Calculated properties

Crystal; Case; Method; Remark; Effective barrier including desorption, defined as the largest rise from any state to a later state [eV]
a-SiO₂, surface OH number density = 4.1 per nm²; etch step (*O)3SiF + HF(g) + NH3(g) → (*O)2SiF2 + *OH + NH3(g) (HF breaking the Si-O back bond, with NH3 as the proton's relay), Si site, starting bonds (Å): F 1.59, O 1.60, O 1.63, O 1.63, cell 1.45 nm²; rev-vdW-DF2//r²SCAN+rVV10; "r2SCAN+rVV10 missed its lab check on barriers; a better way to the gas may need less; one patch of a glass that a learned potential made; one site of one small amorphous model; the reference surface relaxed to a lower form; the surface is metastable, as it has a lower form"; 0.78